DFT results

| compound | symmetry | theory | result |
|---|---|---|---|
| hexagonal KGaSi | P-6m2 | GAM | elastic stiffness coefficient c33 46.18 GPa; elastic stiffness coefficient c44 10.78 GPa; ν_VRH 0.209; aggregate compressional wave velocity VP 4.915 km/s; isotropic aggregate VS 2.980 km/s; elastic Debye temperature θD 322.0 K |
| trigonal YZr2N3 | P-3m1 | vdW-DF2 | elastic stiffness coefficient c33 359.3 GPa; elastic stiffness coefficient c44 136.4 GPa; ν_VRH 0.231; aggregate compressional wave velocity VP 7.555 km/s; isotropic aggregate VS 4.466 km/s; elastic Debye temperature θD 617.4 K |
| tetragonal CaCuNiP2 | I-4m2 | DFT (PBEsol) | elastic stiffness coefficient c33 221.4 GPa; elastic stiffness coefficient c44 92.39 GPa; unscreened plasma energy averaged over polarisation directions 4.327 eV; Drude ħω_p (ab-plane component) 4.289 eV; c-axis Drude plasma frequency 4.403 eV; product of resistivity and electron mean free path, averaged over directions 16.91 10⁻¹⁶ Ω m² |
| tetragonal MgGa2S4 | P-42m | PBEsol+D3(BJ)-ATM | elastic stiffness coefficient c33 63.24 GPa; elastic stiffness coefficient c44 26.53 GPa; ν_VRH 0.301; aggregate compressional wave velocity VP 4.961 km/s; isotropic aggregate VS 2.647 km/s; elastic Debye temperature θD 319.6 K |
| rhombohedral Ga2TeSe | R3m | rev-vdW-DF2 | elastic stiffness coefficient c33 31.05 GPa; elastic stiffness coefficient c44 8.65 GPa; ν_VRH 0.254 |
| trigonal Ru2CuAl9 | P-3m1 | DFT (PBEsol) | elastic stiffness coefficient c33 212.5 GPa; elastic stiffness coefficient c44 58.02 GPa; ν_VRH 0.299; aggregate compressional wave velocity VP 6.716 km/s; isotropic aggregate VS 3.599 km/s; elastic Debye temperature θD 493.7 K |
| tetragonal SrZnPdGe2 | I-4m2 | DFT (PBEsol) | elastic stiffness coefficient c33 135.5 GPa; elastic stiffness coefficient c44 37.27 GPa; unscreened plasma energy averaged over polarisation directions 5.175 eV; Drude ħω_p (ab-plane component) 4.841 eV; c-axis Drude plasma frequency 5.785 eV; product of resistivity and electron mean free path, averaged over directions 14.62 10⁻¹⁶ Ω m² |
| tetragonal BaMg2Sb2 | I4/mmm | DFT (PBEsol) | elastic stiffness coefficient c33 59.33 GPa; elastic stiffness coefficient c44 11.36 GPa; ν_VRH 0.291; aggregate compressional wave velocity VP 3.581 km/s; isotropic aggregate VS 1.945 km/s; elastic Debye temperature θD 208.3 K |
| trigonal Ge3Si2C | P3m1 | DFT (PBEsol) | elastic stiffness coefficient c33 219.4 GPa; elastic stiffness coefficient c44 55.37 GPa; ν_VRH 0.241; Vickers hardness (empirical model) 8.724 GPa; aggregate compressional wave velocity VP 6.221 km/s; isotropic aggregate VS 3.633 km/s |
| tetragonal Al4PAs2Sb | P-4m2 | DFT (PBEsol) | elastic stiffness coefficient c33 100.9 GPa; elastic stiffness coefficient c44 46.98 GPa; ν_VRH 0.275; Vickers hardness (empirical model) 5.596 GPa; aggregate compressional wave velocity VP 5.768 km/s; isotropic aggregate VS 3.213 km/s |
| Al4P3Bi | R3m | DFT (PBEsol) | elastic stiffness coefficient c33 135.0 GPa; elastic stiffness coefficient c44 26.25 GPa; ν_VRH 0.317; aggregate compressional wave velocity VP 5.411 km/s; isotropic aggregate VS 2.803 km/s; elastic Debye temperature θD 329.7 K |
| trigonal ZrPt2Se6 | P-3m1 | HSE06+D3(BJ) | elastic stiffness coefficient c33 57.26 GPa; elastic stiffness coefficient c44 36.85 GPa; ν_VRH 0.214 |
| hexagonal ScAg2Al3 | P6/mmm | DFT (PBEsol) | elastic stiffness coefficient c33 210.5 GPa; elastic stiffness coefficient c44 56.56 GPa; ν_VRH 0.252; aggregate compressional wave velocity VP 5.798 km/s; isotropic aggregate VS 3.340 km/s; elastic Debye temperature θD 424.5 K |
| trigonal Cs3Ta2BiO9 | P-3m1 | DFT (PBEsol) | elastic stiffness coefficient c33 280.8 GPa; elastic stiffness coefficient c44 106.2 GPa; ν_VRH 0.213; aggregate compressional wave velocity VP 5.768 km/s; isotropic aggregate VS 3.482 km/s; elastic Debye temperature θD 471.4 K |
| rhombohedral Ba2Au3 | R-3m | DFT (PBEsol) | elastic stiffness coefficient c33 37.66 GPa; elastic stiffness coefficient c44 20.80 GPa; unscreened plasma energy averaged over polarisation directions 3.621 eV; Drude ħω_p (ab-plane component) 3.668 eV; c-axis Drude plasma frequency 3.525 eV; product of resistivity and electron mean free path, averaged over directions 21.61 10⁻¹⁶ Ω m² |
| trigonal RbAgZrF6 | P312 | DFT (PBEsol) | elastic stiffness coefficient c33 18.71 GPa; elastic stiffness coefficient c44 9.24 GPa; ν_VRH 0.356; aggregate compressional wave velocity VP 2.840 km/s; isotropic aggregate VS 1.343 km/s; elastic Debye temperature θD 165.6 K |